DFT results

At the r2SCAN+rVV10 level, CsNaH2Se2 [I4/m] shows a magnetic moment of 0.00 μB per atom.
According to r2SCAN+U, LiMnSi2O6 [C2/c] has a magnetic moment of 0.00 μB per atom.
According to r²SCAN, Ba8(O2)9 [Fmmm] has a magnetic moment of 0.00 μB per atom.
According to r2SCAN+rVV10, Tl3VSe4 [I-43m] has a magnetic moment of 0.00 μB per atom.
At the GGA-PBE level, Os3Ge7 [Im-3m] shows a magnetic moment of 0.00 μB per atom.
At the GGA-PBE level, Cs2Pt [P63/mmc] shows a magnetic moment of 0.00 μB per atom.
According to r²SCAN, MnIrSn [P4/nmm] has a magnetic moment of 1.42 μB per atom.
At the r2SCAN+rVV10 level, HgCdTe2 [Cmmm] shows a magnetic moment of 0.00 μB per atom.
According to PBE0, Tl2SbF5 [Cm] has a magnetic moment of 0.00 μB per atom.
At the r²SCAN level, Mn3ZnGa [I4mm] (remark: the magnetic order is undecided) shows a magnetic moment of 0.86 μB per atom.
At the r²SCAN level, Bi2TeS [P3m1] shows a magnetic moment of 0.00 μB per atom.
According to r²SCAN, NaPtGe [I-42m] has a magnetic moment of 0.00 μB per atom.
According to GGA-PBE, LiLaAsH [P-6m2] has a magnetic moment of 0.00 μB per atom.
At the r2SCAN+D4 level, IrTeBr [C2/m] shows a magnetic moment of 0.00 μB per atom.
According to r2SCAN+U, Cs2Co2O5 [R-3m] has a magnetic moment of 0.00 μB per atom.
At the GGA-PBE level, MgTaNbO6 [P3] shows a magnetic moment of 0.00 μB per atom.